First-principles data

## calcium silver phosphide CaAgP in P6₃/mmc, no. 194
DFT (PBEsol) results
remark: doubtful: the gap is so narrow that the bands may be crossed or inverted
calculated bandgap: 0.10 eV

## SnPb₃S₃Se in Pmmm, no. 47
HSEsol results
calculated bandgap: 0.00 eV

## rubidium gallium bromide RbGaBr₃ in C2/m, no. 12
r²SCAN+D3(BJ)-ATM results
calculated bandgap: 3.51 eV

## Sc2InAl3N6 in P-3m1
hybrid DFT (HSE06) results
calculated bandgap: 2.40 eV

## Sr₂AlGeP in P2₁/m, no. 11
hybrid DFT (HSE06) results
calculated bandgap: 0.35 eV

## Rb₂LiBi intermetallic in Cmcm, no. 63
SCAN results
calculated bandgap: 0.63 eV

## Cs₂Al₂P₂S in C2/m, no. 12, -1% (001) biaxial strain
hybrid DFT (HSE06) results
calculated bandgap: 2.58 eV

## AgAlSiO₄ in I4̄, no. 82
DFT (r2SCAN) results
calculated bandgap: 2.64 eV